Q: What does r²SCAN+rVV10 give for C₁₀H₄N₂S₆ (No. 2)?
A: The effective electron mass at 2° to the c direction is 3.7 m₀ and the effective mass of electrons at an angle of 6° to the normal of the (100) plane is 31 m₀.

Task: estimate the r²SCAN+rVV10 result for Ga₂BeTe₄ (No. 82).
Answer: in-plane (ab) electron effective mass 0.32 m₀ and m_e*[001] 1.1 m₀

Q: What does r²SCAN+rVV10 give for Sr(H2PO2)2 (C2/c)?
A: The effective electron mass at 4° to the c direction is 1.3 m₀, the effective mass of electrons along the crystallographic b axis is 2.1 m₀ and the effective mass of electrons at an angle of 4° to the normal of the (100) plane is 3.4 m₀.

Q: What does r²SCAN+rVV10 give for C₇H₇ClCuN (No. 14)?
A: The electron mass 5° off the ab-plane normal is 6.9 m₀, the effective mass of electrons along the crystallographic b axis is 11 m₀ and the effective electron mass at 5° to the a direction is 14 m₀.

Task: estimate the r²SCAN+rVV10 result for C₁₁H₁₁BrO₂S (No. 9).
Answer: effective electron mass at 9° to the c direction 3.0 m₀, effective mass of electrons along the crystallographic b axis 5.9 m₀ and effective mass of electrons at an angle of 9° to the normal of the (100) plane 9.2 m₀

Q: What does DFT (r2SCAN) give for Sc₃RbF₁₀ (No. 51)?
A: The m_e*[100] is 1.6 m₀, the m_e*[001] is 4.7 m₀ and the effective mass of electrons along the crystallographic b axis is 5.2 m₀.

Q: What does r²SCAN+U give for CeNaO₂ (No. 141)?
A: The in-plane (ab) electron effective mass is 0.54 m₀ and the m_e*[001] is 0.38 m₀.

Task: estimate the DFT (r2SCAN) result for InLa₃K₄O₈ (No. 166).
Answer: in-plane (ab) electron effective mass 0.37 m₀ and m_e*[001] 0.57 m₀

Q: What does DFT (r2SCAN) give for Zr5Ti7O24 (P2)?
A: The effective electron mass at 4° to the a direction is 3.4 m₀ and the electron mass 4° off the ab-plane normal is 28 m₀.

Q: What does r²SCAN+U give for ZrCrO₄ (No. 13)?
A: The electron effective mass along a direction 21° from [10−1] is 1.4 m₀ and the electron effective mass along a direction 18° from [101] is 5.3 m₀.

Q: What does DFT (r2SCAN) give for AcPdTaO6 (P-31c)?
A: The in-plane (ab) electron effective mass is 3.2 m₀ and the m_e*[001] is 4.7 m₀.

Task: estimate the r²SCAN+rVV10 result for BaBSe3 (P21/c).
Answer: effective mass of electrons along the crystallographic b axis 0.40 m₀, effective electron mass at 16° to the a direction 3.4 m₀ and electron mass 16° off the ab-plane normal 11 m₀